First-principles data

We ran HSE06 ΔSCF on r²SCAN+rVV10 geometries on a C atom (in C5H5Mg; bonded to H, 2 C and Mg; one of 5 alike) of the adsorbed product of the step O-H* + MgCp2 → O-Mg(C5H5)* + CpH on (111) facet of MgO, hydroxylated to 13.1 bridging OH per nm² (adsorbed at a surface density of 1.09 × 10¹⁴ per cm²) (remark: not checked against measurements; the product may have lower forms) and found that its C 1s binding energy shift relative to C bonded to H, 2 C and Mg in gas-phase MgCp2 is -2.59 eV. When the reaction Si-C + H2 → Si-H + H-C of one molecule with one Si-C bond in Si40O40N18C10H14 model of amorphous SiOCN with 11 at.% hydrogen (a single 1.98 Å bond, picked for its low product energy, between the attacked Si (bound to 3 O, 1 C) and the leaving C (bound to 2 H, 2 Si, angles to the bond 101°, 102°, 140°)) is calculated with r²SCAN on r²SCAN+rVV10 geometries (remark: the same calculation in r2SCAN+rVV10 missed its lab check on reaction energies; the glass is a bond-switching model), the ΔE_rxn (vs. free molecule + empty glass, negative = favourable) is -2.05 eV. We ran LC-ωPBE-D3(BJ)/SMD//B3LYP-D4 on NH3 attack on Si(OH)3-OH in water with cleavage of the Si-O bond (extra explicit waters: 3, etchant: 1 M, mechanism: associative, path: alternative to the lowest found) (remark: this method missed its lab check) and found that its Gibbs energy of activation at 25 °C taken as the largest increase from the reactants or any preceding minimum is 113.5 kJ/mol. We ran scalar-relativistic ωB97M-V on an isolated pair of neutral Sb and Xe atoms (lowest electronic state found, relative to the separate atoms) (remark: not checked against measurements) and found that its interaction potential at an internuclear distance of 0.35 Å is 9900.0 eV, its interaction potential at an internuclear distance of 0.4 Å is 6949.2 eV, its interaction potential at an internuclear distance of 0.45 Å is 5008.6 eV, its interaction potential at an internuclear distance of 0.5 Å is 3702.8 eV, its interaction potential at an internuclear distance of 0.6 Å is 2080.2 eV and its interaction potential at an internuclear distance of 0.7 Å is 1240.1 eV.